[SCAN] Cd4Hg2SSe5 in P3m1, No. 156, Te atom occupying a Se lattice site (site 5 of 5), 1 of 15 replaced (remark: doubtful: it includes the strain energy of another functional's geometry): substitution energy = 0.43 eV
[PBEsol] AsNa3S4 in I-43m, No. 217, Ge atom occupying an As lattice site, 1 of 4 replaced: substitution energy = 0.09 eV
[PBEsol] As3Li4PZn4 in P-43m, No. 215, Si atom occupying a P lattice site, 1 of 4 replaced (remark: doubtful: it includes the strain energy of another functional's geometry): substitution energy = 1.47 eV
[PBE] sodium lithium tin arsenide (NaLiSn4As4) in P-1, No. 2, In atom occupying a Sn lattice site (site 1 of 2), 1 of 12 replaced: substitution energy = 0.21 eV
[PBE+D3(BJ)] AlGa3N2P2 in P3m1, No. 156, S atom occupying a N lattice site (next to 3 Al and 1 Ga), 1 of 8 replaced (remark: doubtful: it includes the strain energy of another functional's geometry): substitution energy = -0.62 eV
[SevenNet-0+D3(BJ) (machine-learned potential)] β-N4Si3, O atom occupying a N lattice site (site 1 of 2), 1 of 16 replaced: substitution energy = -1.19 eV
[rSCAN] indium aluminum oxide (InAl3O6) in R3, No. 146, Pb atom occupying an In lattice site, 1 of 4 replaced (remark: doubtful: it includes the strain energy of another functional's geometry): substitution energy = 3.36 eV
[PET-OMat-S (machine-learned potential)] 4H-CSi, N atom occupying a C lattice site (site 1 of 2), (0001)-oriented, in-plane biaxial strain of -1.6%, 1 of 16 sites doped: substitution energy = -1.23 eV